At the PBEsol level, W(Ta) in NbRu2Ta in P4/mmm (substitution level 1/8) shows an energy of substitution of 1.2 eV.